{"compound": "Ag17InTe12", "space_group": "C2", "method": "r2SCAN meta-GGA", "D(E) averaged from about 0.4 eV below to about 0.4 eV above E_F [states/eV per atom]": 0.412}